P incorporated on the Si sublattice where Si-terminated CoSi2(111) meets β-Si3N4(0001) in a coincidence lattice, site of lowest segregation energy, one solute atom per 0.49 nm², near-coincidence match of 4:1 surface cells, in-plane rotation 0°, misfit accommodated by straining Si3N4 -1.2% and -1.2%; DFT-r2SCAN (remark: an idealized interface, with no sites tried inside the Si3N4); nearest Co neighbour distance from the P solute 2.24 Å; nearest Si neighbour distance from the P solute 2.73 Å; Q_Bader(P solute) -0.38 e; site volume of the P solute from Voronoi tessellation 13.9 Å3